First-principles data

Formula; Case; Method; Remark; Result
the aqueous cleavage of the Si-N bond of Si(OH)3-NHSiH3 (a cluster model of silicon nitride) by HF2⁻; 6 further explicit waters, etchant at 1 mol/L, associative path; ωB97M-V/SMD//B3LYP-D4; "this method missed its lab check; ωB97M-V's Si-N barriers are far below those from measured etch rates"; "Gibbs energy barrier at 25 °C (largest rise from the reactants or any minimum reached first) 54.4 kJ/mol; log10 of the Eyring rate per bond in s⁻¹ (25 °C, 1 mol/L of etchant) 3.3; log10 of the second-order Eyring rate constant per bond in L mol⁻¹ s⁻¹ (25 °C, dilute limit) 3.3"
silicon nitride wet-etch step in which two HF molecules cleave the Si-N bond of the model cluster Si(NH₂)(OH)₂-NH₂ in water; associative mechanism, not the lowest pathway located, 3 additional explicit waters, preformed etchant complex at 1 mol/L; PBE0-D3(BJ)/SMD//B3LYP-D4; "this method missed its lab check; ωB97M-V's Si-N barriers are far below those from measured etch rates"; Gibbs energy barrier at 25 °C (largest rise from the reactants or any minimum reached first) 45.1 kJ/mol
water-phase oxidation of Ge-H in the SiGe model cluster Ge(SiH₃)₃-H by H₂O₂ with NH₃; 3 additional explicit water molecules, 1 M preassociated etchant, single-step oxidation; LC-ωPBE-D3(BJ)/SMD//B3LYP-D4; "this method missed its lab check; B3LYP-D4 and ωB97M-V disagree, so the saddle may be misplaced; ωB97M-V's barriers for Ge and SiGe are far above those from measured etch rates"; "Gibbs energy barrier at 25 °C (largest rise from the reactants or any minimum reached first) 171.8 kJ/mol; log10 of the Eyring rate per bond in s⁻¹ (25 °C, 1 mol/L of preassociated etchant) -17.3"
the aqueous cleavage of the Si-H bond of SiH2(OH)-H by water; 3 further explicit waters, in pure water, associative path; DLPNO-CCSD(T)/CBS//B3LYP-D4 plus ωB97M-V/SMD solvation; this method missed its lab check; "Gibbs energy barrier at 25 °C (largest rise from the reactants or any minimum reached first) 116.7 kJ/mol; log10 of the Eyring rate per bond in s⁻¹ (25 °C, in pure water) -7.6"
aqueous cleavage of the Si-O bond of Si(C(CH3)3)(CH3)2-OSiH3 (a cluster model of a silylated oxide or low-k film) by F⁻; associative pathway, 3 additional explicit waters, etchant concentration 1 mol/L; LC-ωPBE-D3(BJ)/SMD//B3LYP-D4; this method missed its lab check; "Gibbs energy barrier at 25 °C (largest rise from the reactants or any minimum reached first) 121.7 kJ/mol; log10 of the Eyring rate per bond in s⁻¹ (25 °C, 1 mol/L of etchant) -8.5"
neutral Cd–S bond hydrolysis in Cd(OH)(H₂O)₂–SH (CdS cluster model) in water; hydrolyzed in pure water, 3 more waters included explicitly; ωB97M-V/SMD//B3LYP-D4; "this method missed its lab check; the metal has fewer neighbors than in many solids, so may react far more easily than its film; the metal may hold too few waters; ωB97M-V's barriers on metals are below measured ones"; "Gibbs energy barrier at 25 °C (largest rise from the reactants or any minimum reached first) 63.4 kJ/mol; log10 of the Eyring rate per bond in s⁻¹ (25 °C, in pure water) 1.7"
aqueous cleavage of the Si-O bond of Si(CH3)2-O in the ring Si(CH3)2O(SiH2O) (a cluster model of a low-k organosilicate) by acid hydrolysis with H3O⁺; 3 additional explicit H₂O, etchant at 1 mol L⁻¹, alternative pathway (direct, no adduct) rather than the lowest found; ωB97M-V/C-PCM//B3LYP-D4; "this method missed its lab check; probably too high, as the hydronium must stay beside the bond"; Gibbs energy barrier at 25 °C (largest rise from the reactants or any minimum reached first) 57.8 kJ/mol
the aqueous cleavage of the Si-Si bond of Si(OSiH3)(SiH3)2-SiH3 (a cluster model of silicon under its native oxide) by HF2⁻; 3 further explicit waters, etchant at 1 mol/L, an alternative to the lowest path found, associative path; LC-ωPBE-D3(BJ)/SMD//B3LYP-D4; this method missed its lab check; Gibbs energy barrier at 25 °C (largest rise from the reactants or any minimum reached first) 95.2 kJ/mol
HF-induced splitting of Hf(OH)F₂-OHf(OH)₃ (HfO₂ model cluster) at its Hf–O bond with H₃O⁺ as co-reactant under aqueous conditions; 3 more waters included explicitly, 1 mol dm⁻³ etchant with its components already associated, metal first takes up the new ligand; r²SCAN-D4/SMD//B3LYP-D4; "this method missed its lab check; the metal has fewer neighbors than in many solids, so may react far more easily than its film; the metal may hold too few waters; ωB97M-V's barriers on metals are below measured ones; forms with a further bridge, which can be much lower, were left out"; "Gibbs energy barrier at 25 °C (largest rise from the reactants or any minimum reached first) 57.4 kJ/mol; log10 of the Eyring rate per bond in s⁻¹ (25 °C, 1 mol/L of preassociated etchant) 2.7"
aqueous-phase Si–O bond cleavage by H2O in a Si(CH₃)₃-OH cluster model of low-k organosilicate glass; neat H₂O, direct path not via an adduct, 3 added explicit H₂O; ωB97M-V/SMD//B3LYP-D4; this method missed its lab check; "Gibbs energy barrier at 25 °C (largest rise from the reactants or any minimum reached first) 155.2 kJ/mol; log10 of the Eyring rate per bond in s⁻¹ (25 °C, in pure water) -14.4"
aqueous Si-O scission with HF₂⁻ as the etching species (Si(OH)₂F-OSiH₃ cluster for SiO₂); 4 added explicit waters, c(etchant) = 1 mol/L, associative path instead of the lowest path located; LC-ωPBE-D3(BJ)/SMD//B3LYP-D4; this method missed its lab check; Gibbs energy barrier at 25 °C (largest rise from the reactants or any minimum reached first) 44.5 kJ/mol
the aqueous cleavage of the Si-H bond of SiH2(SiH3)-H (a cluster model of silicon) by HF with H3O⁺; 3 further explicit waters, etchant at 1 mol/L, its parts already together, direct path with no adduct; LC-ωPBE-D3(BJ)/SMD//B3LYP-D4; this method missed its lab check; "Gibbs energy barrier at 25 °C (largest rise from the reactants or any minimum reached first) 101.3 kJ/mol; log10 of the Eyring rate per bond in s⁻¹ (25 °C, 1 mol/L of preassociated etchant) -4.9"
Si-Si bond oxidation by CH3CO3H with HF in aqueous solution, SiHF₂-SiH₃ cluster model of silicon; microsolvated by 3 additional waters, 1 M etchant with its components preassociated, oxidation via a stepwise route; PBE0-D3(BJ)/SMD//B3LYP-D4; this method missed its lab check; "Gibbs energy barrier at 25 °C (largest rise from the reactants or any minimum reached first) 42.4 kJ/mol; log10 of the Eyring rate per bond in s⁻¹ (25 °C, 1 mol/L of preassociated etchant) 5.4"
aqueous Si-O scission with HF₂⁻ as the etching species (Si(OSiH₃)F₂-OSiH₃ cluster for SiO₂); no further explicit waters, etchant at 1 mol/L, an alternative to the lowest path found, associative path; ωB97M-V/SMD//B3LYP-D4; "this method missed its lab check; rough, as a constrained structure stands in for a saddle; with so few waters the barrier may be far off"; Gibbs energy barrier at 25 °C (largest rise from the reactants or any minimum reached first) 68.8 kJ/mol
neutral Si–N hydrolysis of SiF₃-N(SiH₃)₂ (Si3N4 cluster model) in water; no added explicit waters, c(etchant) = 1 mol dm⁻³, via an associative pathway; LC-ωPBE-D3(BJ)/SMD//B3LYP-D4; "this method missed its lab check; ωB97M-V's Si-N barriers are far below those from measured etch rates"; "Gibbs energy barrier at 25 °C (largest rise from the reactants or any minimum reached first) 110.9 kJ/mol; log10 of the Eyring rate per bond in s⁻¹ (25 °C, in pure water) -6.6"
the aqueous cleavage of the Sn-O bond of Sn(CH3)(OH)2-OSn(OH)2CH3 (a cluster model of a tin-oxo resist) by HF2⁻ with NH4⁺; 3 further explicit waters, etchant at 1 mol/L, its parts already together, a path on which the metal first binds the new group; ωB97M-V/C-PCM//B3LYP-D4; "this method missed its lab check; the metal has fewer neighbors than in many solids, so may react far more easily than its film; the metal may hold too few waters; ωB97M-V's barriers on metals are below measured ones; forms with a further bridge, which can be much lower, were left out"; "Gibbs energy barrier at 25 °C (largest rise from the reactants or any minimum reached first) 33.9 kJ/mol; log10 of the Eyring rate per bond in s⁻¹ (25 °C, 1 mol/L of preassociated etchant) 6.9"
cleavage of the Si–Ge bond by HF in water for the SiF₃-Ge(SiH₃)₃ cluster model of SiGe; associative pathway, 3 additional explicit waters, etchant concentration 1 mol/L; ωB97M-V/SMD//B3LYP-D4; "this method missed its lab check; B3LYP-D4 and ωB97M-V disagree, so the saddle may be misplaced; ωB97M-V's barriers for Ge and SiGe are far above those from measured etch rates"; "Gibbs energy barrier at 25 °C (largest rise from the reactants or any minimum reached first) 62.5 kJ/mol; log10 of the Eyring rate per bond in s⁻¹ (25 °C, 1 mol/L of etchant) 1.8; log10 of the second-order Eyring rate constant per bond in L mol⁻¹ s⁻¹ (25 °C, dilute limit) 1.8"
the aqueous cleavage of the Si-Ge bond of SiH(OH)2-GeH3 (a cluster model of SiGe) by HF with H3O⁺; 3 further explicit waters, etchant at 1 mol/L, its parts already together, associative path; r²SCAN-D4/SMD//B3LYP-D4; "this method missed its lab check; ωB97M-V's barriers for Ge and SiGe are far above those from measured etch rates"; "Gibbs energy barrier at 25 °C (largest rise from the reactants or any minimum reached first) 75.3 kJ/mol; log10 of the Eyring rate per bond in s⁻¹ (25 °C, 1 mol/L of preassociated etchant) -0.4"
aqueous cleavage of the Si-O bond of Si(SiH3)3-OH (a cluster model of silicon) by acid hydrolysis with H3O⁺; associative pathway, 3 additional explicit waters, etchant concentration 1 mol/L; DLPNO-CCSD(T)/CBS//B3LYP-D4 plus ωB97M-V/SMD solvation; "this method missed its lab check; rough, as its top isn't a saddle; probably too high, as the hydronium must stay beside the bond"; "Gibbs energy barrier at 25 °C (largest rise from the reactants or any minimum reached first) 81.5 kJ/mol; log10 of the Eyring rate per bond in s⁻¹ (25 °C, 1 mol/L of etchant) -1.5"
the aqueous cleavage of the Ge-N bond of GeF3-NH2 (a cluster model of the oxidised surface of a nitride of Ge) by H2O2 (keeping its O-O bond); 3 further explicit waters, etchant at 1 mol/L, associative path; r²SCAN-D4/SMD//B3LYP-D4; this method missed its lab check; "Gibbs energy barrier at 25 °C (largest rise from the reactants or any minimum reached first) 77.5 kJ/mol; log10 of the Eyring rate per bond in s⁻¹ (25 °C, 1 mol/L of etchant) -0.8"
the aqueous cleavage of the Si-N bond of SiF3-NHSi(CH3)3 (a cluster model of SiCN) by HF with H3O⁺; 3 further explicit waters, etchant at 1 mol/L, its parts already together, associative path; ωB97M-V/SMD//B3LYP-D4; "this method missed its lab check; another path, with a much lower barrier, may be taken instead; ωB97M-V's Si-N barriers are far below those from measured etch rates"; "Gibbs energy barrier at 25 °C (largest rise from the reactants or any minimum reached first, even off the path) 70.9 kJ/mol; log10 of the Eyring rate per bond in s⁻¹ (25 °C, 1 mol/L of preassociated etchant) 0.4"
aqueous cleavage of the Si-O bond of Si(C(CH3)3)(CH3)2-OSiH3 (a cluster model of a silylated oxide or low-k film) by water (helped by H3PO4); 3 additional explicit water molecules, 1 M etchant, direct pathway without adduct formation; ωB97M-V/SMD//B3LYP-D4; this method missed its lab check; "Gibbs energy barrier at 25 °C (largest rise from the reactants or any minimum reached first) 119.2 kJ/mol; log10 of the Eyring rate per bond in s⁻¹ (25 °C, 1 mol/L of etchant) -8.1; log10 of the second-order Eyring rate constant per bond in L mol⁻¹ s⁻¹ (25 °C, dilute limit) -8.1"
aqueous Ge–Ge bond scission in the Ge model cluster GeH₂(GeH₃)–GeH₃ by HF; 2 additional explicit water molecules, 1 M etchant, direct pathway without adduct formation; PBE0-D3(BJ)/SMD//B3LYP-D4; "this method missed its lab check; ωB97M-V's barriers for Ge and SiGe are far above those from measured etch rates"; "Gibbs energy barrier at 25 °C (largest rise from the reactants or any minimum reached first) 171.3 kJ/mol; log10 of the Eyring rate per bond in s⁻¹ (25 °C, 1 mol/L of etchant) -17.2"
the aqueous oxidation of the Ge-Ge bond of Ge(OH)F2-GeH3 (a cluster model of germanium) by peracetic acid; 3 further explicit waters, etchant at 1 mol/L, an alternative to the lowest path found, multistep oxidation; r²SCAN-D4/SMD//B3LYP-D4; "this method missed its lab check; ωB97M-V's barriers for Ge and SiGe are far above those from measured etch rates"; Gibbs energy barrier at 25 °C (largest rise from the reactants or any minimum reached first) 46.1 kJ/mol
the aqueous cleavage of the Si-Cl bond of Si(SiH3)3-Cl (a cluster model of silicon after a halogen's etch) by water; 2 further explicit waters, in pure water, associative path; r²SCAN-D4/SMD//B3LYP-D4; this method missed its lab check; "Gibbs energy barrier at 25 °C (largest rise from the reactants or any minimum reached first) 27.2 kJ/mol; log10 of the Eyring rate per bond in s⁻¹ (25 °C, in pure water) 8.0"
the aqueous cleavage of the Ge-O bond of Ge(GeH3)(OH)2-OGeH3 (a cluster model of germanium's native oxide) by HF; 3 further explicit waters, etchant at 1 mol/L, an alternative to the lowest path found, associative path; ωB97M-V/SMD//B3LYP-D4; this method missed its lab check; Gibbs energy barrier at 25 °C (largest rise from the reactants or any minimum reached first) 59.2 kJ/mol
cleavage of the Si–Ge bond by HF in water for the Si(GeH₃)(OH)₂-GeH₃ cluster model of SiGe; 2 added explicit waters, c(etchant) = 1 mol/L, associative path instead of the lowest path located; LC-ωPBE-D3(BJ)/SMD//B3LYP-D4; "this method missed its lab check; ωB97M-V's barriers for Ge and SiGe are far above those from measured etch rates"; Gibbs energy barrier at 25 °C (largest rise from the reactants or any minimum reached first) 91.4 kJ/mol
H₃PO₄-assisted hydrolysis of the Si–Si bond in the silicon cluster model SiH(SiH₃)F-SiH₃ in aqueous solution; associative pathway, 3 additional explicit waters, etchant concentration 1 mol/L; LC-ωPBE-D3(BJ)/SMD//B3LYP-D4; this method missed its lab check; "Gibbs energy barrier at 25 °C (largest rise from the reactants or any minimum reached first) 115.9 kJ/mol; log10 of the Eyring rate per bond in s⁻¹ (25 °C, 1 mol/L of etchant) -7.5"
scission of the Si-N bond of Si(NH₂)₂(OH)-NH₂ (a Si3N4 model cluster) by H₂PO₄⁻ in aqueous solution; associative pathway, 3 additional explicit waters, etchant concentration 1 mol/L; LC-ωPBE-D3(BJ)/SMD//B3LYP-D4; "this method missed its lab check; ωB97M-V's Si-N barriers are far below those from measured etch rates"; "Gibbs energy barrier at 25 °C (largest rise from the reactants or any minimum reached first) 22.1 kJ/mol; log10 of the Eyring rate per bond in s⁻¹ (25 °C, 1 mol/L of etchant) 8.9"
wet chemical oxidation of the In-P bond in InP (cluster model In(OH)₂(H₂O)-PH₂) by aqueous H₂O₂; 1 extra explicit H2O, etchant concentration 1 mol/L, multi-step oxidative route; ωB97M-V/C-PCM//B3LYP-D4; "this method missed its lab check; probably too high, as this functional overestimates saddles with a long O-O bond; the metal has fewer neighbors than in many solids, so may react far more easily than its film; the metal may hold too few waters; ωB97M-V's barriers on metals are below measured ones"; "Gibbs energy barrier at 25 °C (largest rise from the reactants or any minimum reached first) 127.4 kJ/mol; log10 of the Eyring rate per bond in s⁻¹ (25 °C, 1 mol/L of etchant) -9.5"
aqueous cleavage of the Si-Si bond of Si(OSiH3)(SiH3)(OH)-SiH3 (a cluster model of silicon with oxygen) by F⁻; associative pathway, 3 additional explicit waters, etchant concentration 1 mol/L; DLPNO-CCSD(T)/CBS//B3LYP-D4 plus ωB97M-V/SMD solvation; this method missed its lab check; "Gibbs energy barrier at 25 °C (largest rise from the reactants or any minimum reached first) 48.6 kJ/mol; log10 of the Eyring rate per bond in s⁻¹ (25 °C, 1 mol/L of etchant) 4.3"
the aqueous cleavage of the Si-O bond of Si(OH)3-OC2H5 (a cluster model of deposited SiO2) by water; 3 further explicit waters, in pure water, associative path; ωB97M-V/SMD//B3LYP-D4; this method missed its lab check; "Gibbs energy barrier at 25 °C (largest rise from the reactants or any minimum reached first) 94.0 kJ/mol; log10 of the Eyring rate per bond in s⁻¹ (25 °C, in pure water) -3.7"